Calculated properties

r2SCAN run on a Ga dangling bond (backed by three N) near the interface of SiO2 on the polar faces of Al0.25Ga0.75N, 0.6 Å into the Al0.25Ga0.75N from interface 1, the metal face, (0001), of Al0.25Ga0.75N against SiO2, total charge 0, reaction: among the atoms of Ga• + HF, a step that breaks O-H and forms O-H (remark: one path at one site in one model; a more direct path may be much lower; more than one step, with one saddle converged; not checked against measurements) finished: transition-state energy, E_TS, with the bare neutral dangling bond and HF in the gas phase as the energy zero = -0.01 eV
HISS run on dangling bond on a Si atom with two Si-Ge bonds and one Si-Si bond near the interface of a HfO2/SiO2 gate stack on Si0.75Ge0.25(001) pseudomorphically strained to Si, 0.6 Å into the Si0.75Ge0.25 from interface 4, the lower (001) face of Si0.75Ge0.25 against SiO2, total charge 0, reaction: Si• + HF → Si-F + H (remark: one path at one site in one model; a route with other bond changes is lower; the released atom ends up bonded, not free; not checked against measurements) finished: transition-state energy, E_TS, with the bare neutral dangling bond and HF in the gas phase as the energy zero = 1.79 eV
r2SCAN+rVV10 run on three-coordinated Ge defect (2 × Ge, 1 × O neighbors) near the interface of Ge(001) with Al2O3, 0.3 Å into the Ge from interface 2, the lower (001) face of Ge against Al2O3, total charge 0, reaction: Ge• + HF → Ge-F + H (remark: one path at one site in one model; the released atom ends up bonded, not free; a doubtful saddle; no saddle lies above both ends; not checked against measurements) finished: transition-state energy, E_TS, with the bare neutral dangling bond and HF in the gas phase as the energy zero = -0.19 eV
RPBE run on an As dangling bond (backed by one As, one Ga and one In) near the interface of Al2O3 on As-terminated In0.5Ga0.5As(001), 1.4 Å into the In0.5Ga0.5As from interface 2, the lower As-terminated (001) face of In0.5Ga0.5As against Al2O3, total charge 0, reaction: among the atoms of As• + HF, a step that breaks As-H and forms As-H (remark: one path at one site in one model; a more direct path may be much lower; more than one step, with one saddle converged; not checked against measurements) finished: transition-state energy, E_TS, with the bare neutral dangling bond and HF in the gas phase as the energy zero = 1.07 eV
HISS run on SiO2 layer on Si(110), Si dangling bond (backed by three Si, a centre of the Pb family) near the interface, 0.7 Å into the Si from interface 2, total charge 0, reaction: Si• + HF → Si-F + H (remark: one path at one site in one model; the released atom ends up bonded, not free; an end point may not be fully relaxed; more than one step, with one saddle converged; not checked against measurements) finished: transition-state energy, E_TS, with the bare neutral dangling bond and HF in the gas phase as the energy zero = 1.32 eV
RPBE run on •Si≡Si_3 centre near the interface of Si(001)/SiO2/HfO2, 0.6 Å into the Si from interface 4, the lower (001) face of Si against SiO2, total charge 0, reaction: Si• + HF → Si-F + H (remark: one path at one site in one model; the released atom ends up bonded, not free; not checked against measurements) finished: transition-state energy, E_TS, with the bare neutral dangling bond and HF in the gas phase as the energy zero = 1.47 eV, E_FS relative to neutral DB + HF(g) = 0.39 eV, reaction energy referenced to isolated reactants, with the products fully separated = 0.96 eV
RPBE run on unsaturated bond on a Ge atom bonded to three other Ge atoms, close to the interface of GeO2 on Ge(001), 1.5 Å into the Ge from interface 2, total charge 0, reaction: Ge• + HF → Ge-F + H (remark: one path at one site in one model; the released atom ends up bonded, not free; more than one step, with one saddle converged; not checked against measurements) finished: transition-state energy, E_TS, with the bare neutral dangling bond and HF in the gas phase as the energy zero = 1.84 eV
HISS run on near-interface Ga dangling bond with three N back-bonds at Al2O3/Al0.25Ga0.75N(0001), 0.9 Å into the Al0.25Ga0.75N from interface 1, the Ga face, (0001), of Al0.25Ga0.75N against Al2O3, total charge 0, reaction: Ga• + HF → Ga-F + H (remark: one path at one site in one model; the released atom ends up bonded, not free; not checked against measurements) finished: transition-state energy, E_TS, with the bare neutral dangling bond and HF in the gas phase as the energy zero = 1.32 eV, E_FS relative to neutral DB + HF(g) = 0.62 eV, reaction energy referenced to isolated reactants, with the products fully separated = 0.27 eV
LC-ωPBE run on threefold-coordinated Si atom with one dangling bond and three N neighbours, near the interface between Si3N4 and the polar faces of GaN, 5.1 Å into the amorphous Si3N4 from interface 2, the N face, (000-1), of GaN against Si3N4, total charge 0, reaction: Si• + HF → Si-F + H (remark: one path at one site in one model; a higher saddle may be missing; more than one step, with one saddle converged; not checked against measurements) finished: transition-state energy, E_TS, with the bare neutral dangling bond and HF in the gas phase as the energy zero = 0.30 eV
RPBE run on threefold-coordinated Ga atom with one dangling bond and three N neighbours, near the interface between SiO2 and the polar faces of GaN, 0.7 Å into the GaN from interface 1, the Ga face, (0001), of GaN against SiO2, total charge 0, reaction: among the atoms of Ga• + HF, a step that breaks N-Ga, Ga-F and O-H and forms Ga-H, Ga-F and Ga-O (remark: one path at one site in one model; a more direct path may be much lower; more than one step, with one saddle converged; not checked against measurements) finished: transition-state energy, E_TS, with the bare neutral dangling bond and HF in the gas phase as the energy zero = 1.30 eV
RPBE run on •Si≡C_3 centre near the polar-face 4H-SiC/SiO2 interface, 0.8 Å into the 4H-SiC from interface 1, the Si face, (0001), of 4H-SiC against SiO2, total charge 0, reaction: Si• + HF → Si-F + H (remark: one path at one site in one model; the released atom ends up bonded, not free; more than one step, with one saddle converged; not checked against measurements) finished: transition-state energy, E_TS, with the bare neutral dangling bond and HF in the gas phase as the energy zero = 1.46 eV
LC-ωPBE run on an In dangling bond (backed by two P and one O) near the interface of Al2O3 on In-terminated InP(001), 0.4 Å into the InP from interface 2, the lower cation-terminated (001) face of InP against Al2O3, total charge 0, reaction: among the atoms of In• + HF, a step that breaks In-O, In-O, Al-O and O-H and forms In-O, In-O, In-O and O-H (remark: one path at one site in one model; a more direct path may be much lower; not checked against measurements) finished: transition-state energy, E_TS, with the bare neutral dangling bond and HF in the gas phase as the energy zero = 0.35 eV
HISS run on threefold-coordinated Si atom with one dangling bond and three N neighbours, near the interface between Si3N4 and the polar faces of Al0.25Ga0.75N, 1.0 Å into the amorphous Si3N4 from interface 2, the N face, (000-1), of Al0.25Ga0.75N against Si3N4, total charge 0, reaction: Si• + HF → Si-F + H (remark: one path at one site in one model; the released atom ends up bonded, not free; not checked against measurements) finished: transition-state energy, E_TS, with the bare neutral dangling bond and HF in the gas phase as the energy zero = -0.36 eV, reaction energy referenced to isolated reactants, with the products fully separated = -0.82 eV
r2SCAN+rVV10 run on unsaturated bond on a Si atom bonded to three other Si atoms, close to the interface of Al2O3 on Si(001), 0.5 Å into the Si from interface 2, the lower (001) face of Si against Al2O3, total charge 0, reaction: Si• + HF → Si-F + H (remark: one path at one site in one model; the released atom ends up bonded, not free; an end point may not be fully relaxed; more than one step, with one saddle converged; not checked against measurements) finished: transition-state energy, E_TS, with the bare neutral dangling bond and HF in the gas phase as the energy zero = -0.31 eV
r2SCAN+rVV10 run on dangling orbital on arsenic back-bonded to two Ga atoms close to where Al2O3 meets the As-terminated (001) face of GaAs, 0.7 Å into the GaAs from interface 1, the upper As-terminated (001) face of GaAs against Al2O3, total charge 0, reaction: among the atoms of As• + HF, a step that breaks As-As, O-Al and F-H and forms As-H, As-As and Al-F (remark: one path at one site in one model; a more direct path may be much lower; may include a change elsewhere in the stack; not checked against measurements) finished: transition-state energy, E_TS, with the bare neutral dangling bond and HF in the gas phase as the energy zero = -0.16 eV